We ran PBEsol's harmonic phonons on LaYO2(O2) (space group Cm) and found that its band gap shift due to zero-point motion in a fixed cell is -1132 meV and its ΔEg(300 K) at fixed lattice parameters is -1313 meV.